First-principles data

r²SCAN+D3(BJ)+SOC gives Rh₂PdZn₃ (space group P4/mmm) (remark: doubtful: it includes the strain energy of another functional's geometry) a formation energy of -0.52 eV/atom. HSE06 gives Sb on the C site in MgCN₂ (magnesium cyanamide) (space group R3̄m) (1 in every 8 substituted) a lattice constant a of 3.325 Å, a lattice constant c of 14.51 Å, a mean distance from the doped site to its 2 nearest neighbours of 1.870 Å and a change in volume per atom of 5.437 %.